Computed values

DFT-PBEsol run on CdZn7O8 in P3m1, -2% isotropic strain within the (11-20) plane finished: energy relative to the unstrained structure = 5.265 meV atom⁻¹, direction-averaged in-plane stress σip (positive for tension) = -3.226 GPa
MACE-MPA-0 (machine-learned potential) run on Pd3Co in P6_3/mmc, +1.5% isotropic strain within the (0001) plane finished: energy relative to the unstrained structure = 5.483 meV atom⁻¹, direction-averaged in-plane stress σip (positive for tension) = 3.859 GPa
EAM (force field) run on TiAuAl in P6_3/mmc, -0.75% isotropic strain within the (10-10) plane finished: energy relative to the unstrained structure = 0.904 meV atom⁻¹, direction-averaged in-plane stress σip (positive for tension) = -1.090 GPa
MACE-MPA-0 (machine-learned potential) run on Y3NiZn2Al3 in P-62m, +2% uniaxial strain along [0001] finished: energy relative to the unstrained structure = 1.942 meV atom⁻¹, uniaxial stress σ (positive in tension) = 1.621 GPa
PET-OMat-S (machine-learned potential) run on SnSi5N8 in Pm, shear strain of +6.75% between the [010] and [001] directions finished: energy relative to the unstrained structure = 14.42 meV atom⁻¹, τ = 5.856 GPa
CHGNet 0.3.0 (machine-learned potential) run on La2Pd4Pt2Al in C2/m, +3.6% strain applied along the [001] axis finished: energy relative to the unstrained structure = 5.772 meV atom⁻¹, uniaxial stress σ (positive in tension) = 2.715 GPa
DFT-r2SCAN run on Au8In in I4/mmm, -1.5% strain applied along the [110] axis finished: energy relative to the unstrained structure = 0.300 meV atom⁻¹, uniaxial stress σ (positive in tension) = -0.355 GPa
MACE-MPA-0 (machine-learned potential) run on Mn2Ni4PtPd in Pmmm, +1.5% isotropic strain within the (001) plane finished: energy relative to the unstrained structure = 4.147 meV atom⁻¹, direction-averaged in-plane stress σip (positive for tension) = 3.357 GPa
PET-OMat-S (machine-learned potential) run on Nb6AlGaC2 in Amm2, +2% isotropic strain within the (010) plane finished: energy relative to the unstrained structure = 8.454 meV atom⁻¹, direction-averaged in-plane stress σip (positive for tension) = 4.437 GPa
PET-OMAD-S (machine-learned potential) run on β-TeO3, -1.6% strain applied along the [0001] axis finished: energy relative to the unstrained structure = 1.394 meV atom⁻¹, uniaxial stress σ (positive in tension) = -2.142 GPa
DFT-r2SCAN run on delafossite PtCoO2, uniaxial ε_[1-100] = -3%, ε⊥ = 0 (remark: doubtful) finished: energy relative to the unstrained structure = 11.69 meV atom⁻¹
PET-MAD-S 1.6 (machine-learned potential) run on Ta4Rh in I4/m, -1.5% isotropic strain within the (001) plane finished: energy relative to the unstrained structure = 4.919 meV atom⁻¹, direction-averaged in-plane stress σip (positive for tension) = -3.239 GPa
DFT-PBEsol run on Y2Pt2In in P4/mbm, +3% biaxial strain in the (001) plane finished: energy relative to the unstrained structure = 18.32 meV atom⁻¹, direction-averaged in-plane stress σip (positive for tension) = 4.582 GPa
GFN1-xTB (tight binding) run on InGa3P4 in P3m1, -2% isotropic strain within the (10-10) plane finished: energy relative to the unstrained structure = 8.580 meV atom⁻¹, direction-averaged in-plane stress σip (positive for tension) = -3.040 GPa
DFT-PBEsol run on Pb6SSe4Te in P3m1, -2.4% isotropic strain within the (0001) plane finished: energy relative to the unstrained structure = 7.051 meV atom⁻¹, direction-averaged in-plane stress σip (positive for tension) = -1.592 GPa
MACE-MPA-0 (machine-learned potential) run on FeGe2 in I4/mcm, +3% shear strain between [110] and [001] finished: energy relative to the unstrained structure = 1.494 meV atom⁻¹, τ = 1.086 GPa
MS-PBEl run on AuCoO2 in P6_3/mmc, uniaxial ε_[0001] = -2.25%, ε⊥ = 0 finished: energy relative to the unstrained structure = 8.609 meV atom⁻¹, uniaxial stress σ (positive in tension) = -10.91 GPa
DFT-PBEsol run on Ba3Mg2Cu2As4 in P-3m1, -1% strain applied along the [11-20] axis finished: energy relative to the unstrained structure = 0.743 meV atom⁻¹, uniaxial stress σ (positive in tension) = -0.929 GPa
MACE-MPA-0 (machine-learned potential) run on magnetite (Fe3O4), +2% strain applied along the [110] axis finished: energy relative to the unstrained structure = -4.334 meV atom⁻¹, uniaxial stress σ (positive in tension) = 2.199 GPa
DFT-r2SCAN run on MgZn4Se4Te in Imm2, -2.4% isotropic strain within the (001) plane finished: energy relative to the unstrained structure = 6.789 meV atom⁻¹, direction-averaged in-plane stress σip (positive for tension) = -1.883 GPa
PET-OMAD-S (machine-learned potential) run on famatinite Cu3SbS4 in I-42m, +1% uniaxial strain along [001] finished: energy relative to the unstrained structure = 0.216 meV atom⁻¹, uniaxial stress σ (positive in tension) = 0.374 GPa
DFT-PBEsol run on LaAg5Se4 in C2/m, -0.8% biaxial strain in the (100) plane finished: energy relative to the unstrained structure = 0.499 meV atom⁻¹, direction-averaged in-plane stress σip (positive for tension) = -0.408 GPa
DFT-PBEsol run on Cs2RbKCd4P4 in C2/m, +2% (010) biaxial strain, out-of-plane dimension fixed finished: energy relative to the unstrained structure = 4.759 meV atom⁻¹, direction-averaged in-plane stress σip (positive for tension) = 1.359 GPa
rev-vdW-DF2 run on Bi2Sb4SeTe8 in Cm, +1.2% isotropic strain within the (001) plane finished: energy relative to the unstrained structure = 1.824 meV atom⁻¹, direction-averaged in-plane stress σip (positive for tension) = 0.734 GPa